At the GGA-PBEsol level, a (001)-oriented FeNi2 surface (Cmcm) (3.5 Å thick) shows a work function φ of 4.81 eV.
According to r2SCAN+D3(BJ), an isolated sheet of CdCl2 (R-3m) (1L) has an average nearest-neighbor distance of 2.645 angstrom, an out-of-plane distance between the outermost atoms of 2.907 angstrom and a lattice constant a of 3.828 angstrom.
At the PBEsol+D3 level, a neutral P vacancy (site 1 of 2) in Al3N2P (Cm) (36-atom cell) shows a computed highest occupied to lowest unoccupied eigenvalue gap of 0.000 eV.
At the HSE12s level, a (10-10)-oriented Ru2RhAl3 surface (P-3m1) (18.2 Å thick) shows a work function φ of 4.44 eV.
According to rev-vdW-DF2, a neutral boron interstitial defect in IrPdGe2 (Pmn21) (32 atoms per supercell, pure elements as reference) (remark: doubtful: it includes the strain energy of another functional's geometry) has a formation energy E_f of 2.08 eV.
According to GGA-PBEsol, cadmium substituting for iron in L10 NiFe (1/16 substitution) has a lattice constant a of 2.496 angstrom, a c-axis lattice parameter of 3.536 angstrom, a mean dopant–neighbour distance over the 12 closest atoms of 2.572 angstrom and a change in cell volume per atom of 2.279 %.
According to GGA-PBEsol, Cu2Ag3PdSn2 (Pm) has a mean density of states in a window of roughly ±0.4 eV centred on E_F of 0.320 states/eV per atom and a mixing enthalpy with respect to Pmm2 Cu3Ag3Sn2 and Pmm2 Ag3Pd3Sn2 of -12.37 meV/atom.
According to PET-OMat-S (machine-learned potential), IrCo2Pt (R-3m) has a bulk modulus B of 185 GPa.